formula & case & functional & remark & result \\
\hline
a Si dangling bond (backed by three Si) near the interface of SiO2 on Si0.75Ge0.25(001) strained to Si & 0.8 Å into the Si0.75Ge0.25 from interface 2, total charge 0, reaction: Si• + HF → Si-F + H & LC-ωPBE & one path at one site in one model; the released atom ends up bonded, not free; the products have a lower arrangement; not checked against measurements & energy of the reaction-path end point relative to the neutral dangling bond and HF at infinite separation -0.22 eV \\
near-interface Ge dangling bond (back bonds: 2 Ge, 1 O) in SiO$_{2}$ on Ge(001) & 0.6 Å into the Ge from interface 1, total charge 0, reaction: Ge• + HF → Ge-F + H & LC-ωPBE & one path at one site in one model; the released atom ends up bonded, not free; not checked against measurements & energy of the reaction-path end point relative to the neutral dangling bond and HF at infinite separation 0.25 eV; total-energy change from separated reactants to separated products 0.71 eV \\
near-interface Si dangling bond (back bonds: 2 Si, 1 O) in HfSiO$_{4}$ on Si(001) & 0.6 Å into the Si from interface 2, the lower (001) face of Si against HfSiO4, total charge 0, reaction: Si• + HF → Si-F + H & LC-ωPBE & one path at one site in one model; the released atom ends up bonded, not free; an end point may not be fully relaxed; not checked against measurements & energy of the reaction-path end point relative to the neutral dangling bond and HF at infinite separation -0.77 eV; total-energy change from separated reactants to separated products -0.19 eV \\
As DB (AsGaIn back-bonded) near Al$_{2}$O$_{3}$/In$_{0.5}$Ga$_{0.5}$As(001) with As termination & 1.4 Å into the In0.5Ga0.5As from interface 2, the lower As-terminated (001) face of In0.5Ga0.5As against Al2O3, total charge 0, reaction: among the atoms of As• + HF, a step that breaks As-H and forms As-H & r2SCAN+rVV10 & one path at one site in one model; the products have a lower arrangement; not checked against measurements & energy of the reaction-path end point relative to the neutral dangling bond and HF at infinite separation -1.73 eV \\
Si dangling bond backed by two C and one N near the nitrided SiO$_{2}$/4H-SiC(11-20) interface & 0.6 Å into the 4H-SiC from interface 1, total charge 0, reaction: Si• + HF → Si-F + H & RPBE & one path at one site in one model; the products have a lower arrangement; not checked against measurements & energy of the reaction-path end point relative to the neutral dangling bond and HF at infinite separation 0.21 eV \\